compound	symmetry	system	method	remark	result
alpha-quartz SiO2	P3221	Hf on Si's site next to Zr on Si's site, charge -1, spin 1/2, about C1 symmetry	DD-PBE0 on HSE06 geometries	a lower, rearranged state exists	N↑ − N↓ summed over all Hf atoms 0.22 electrons; N↑ − N↓ summed over all O atoms 0.31 electrons; N↑ − N↓ summed over all Si atoms 0.01 electrons; N↑ − N↓ summed over all Zr atoms 0.46 electrons
HfO2	P42/nmc	Ni on Hf's site	r²SCAN with HSE06 band edges	a further charge may be stable; this method missed its lab check	maximum stable charge state 6 e; minimum stable charge q_min -4 e